Calculated properties

ordered Hf0.5Zr0.5S2 (P2_1/m), two-dimensional structure, 2 ML; r2SCAN+rVV10; electron affinity: 5.33 eV
Co2Cu(001) slab (P2/m), slab thickness = 12.1 Å; GGA-PBEsol; density of states within about 0.2 eV of the Fermi level: 1.072 states/eV per atom; spin polarisation near the Fermi level: -68.79 %; largest spin moment on one atom: 1.750 μB
SnS2(001) slab (Fd-3m), slab thickness = 7.9 Å; BLYP+D3(BJ) (remark: doubtful: it includes the strain energy of another functional's geometry); surface energy: 0.60 J/m²
phenacite-type Ge3N4(0001) slab, slab thickness = 4.6 Å; GGA-PBE; electron affinity: 5.60 eV
Sn2CdSeTe2 (P3m1), Cl replacing Se (ClSe), 1 of 4 replaced; GGA-PBEsol; density of states within about 0.4 eV of the Fermi level: 0.223 states/eV per atom
Ta2W2CN (P2/m), neutral missing N atom (VN), 24-atom supercell, elemental reference states; MACE-MPA-0 (machine-learned potential); formation energy: 2.03 eV
BaSi (Cmcm), (100) surface, 5.0 Å film; SevenNet-0 (machine-learned potential); surface energy: 0.36 J/m²
AgCd2AlTe4 (Pmm2); r2SCAN+rVV10 (remark: doubtful: the average over energy may be far from the value at the Fermi level itself, and can even change the other way); density of states within about 0.4 eV of the Fermi level: 0.022 states/eV per atom
GeH, neutral H vacancy in a sheet, 36-atom cell, Ge-rich; rev-vdW-DF2 (remark: doubtful: it includes the strain energy of another functional's geometry); formation energy: 1.16 eV
CuPt-ordered GaAlAs2 (R3m), (11-20) surface, 8.0 Å film; revPBE+D3(BJ); electron affinity: 4.01 eV
InGa2Al2Sb4As (Cm); LDA (remark: doubtful); mean electron effective mass: 0.03 electron masses
Re36SeN11 (R32); r²SCAN; density of states within about 0.4 eV of the Fermi level: 0.413 states/eV per atom
Ta2NbC3(100) slab (C2/m), slab thickness = 6.7 Å; GGA-PBEsol; work function: 3.50 eV
InGa2Bi3(100) slab (I-4m2), slab thickness = 9.3 Å; GGA-PBE (remark: doubtful: the gap is so narrow that the bands may be crossed or inverted); calculated smallest direct gap: 0.038 eV
fcc Pt(001) slab, slab thickness = 6.0 Å; rVV10; work function: 5.91 eV [measured: Pt (Fm-3m): work function = 5.32 eV (effective work function)]
LiAgTe (F-43m); GGA-PBEsol; volume: 22.9 Å³ per atom